Computed values

Task: estimate the r²SCAN result for interstitial Cl in non-crystalline In-Ga oxide of metal ratio In:Ga = 1:2 (charge -1, as a chloride ion, with Cl bonded to In at 2.50 Å, In at 2.77 Å) (remark: a learned potential made the glass).
Answer: highest harmonic frequency from a partial Hessian of the defect atoms only 302 cm^-1 and Bader charge of that Cl -0.66 e

Q: What does r²SCAN give for the chlorine-on-oxygen substitutional defect in amorphous indium-gallium-zinc oxide (In:Ga:Zn molar ratio of 1:1:2) (charge +1, as a chloride ion, with Cl bonded to Zn at 2.36 Å, In at 2.49 Å) (remark: a learned potential made the glass)?
A: The highest harmonic frequency from a partial Hessian of the defect atoms only is 282 cm^-1 and the Bader charge of that Cl is -0.65 e.